DFT results

vacuum-separated Hf₀.₅Zr₀.₅O₂ (100) slab containing 8 cation planes and constructed from the nonpolar orthorhombic structure (space group Pbcn), 4.9 x 5.7 x 5.2 Å reference cell for hkl, interleaved Hf and Zr planes, uncovered surfaces / LDA on r2SCAN+rVV10 geometries (remark: not checked against measurements; it may have no barrier to the lower form; only metastable) / surface energy per unit area (mean of both faces): 2.1 J/m^2 / relative energy ΔE referenced to monoclinic P21/c bulk: 670.8 meV per cation / unsigned vacuum potential jump ΔV_vac between opposite faces: 0.00 eV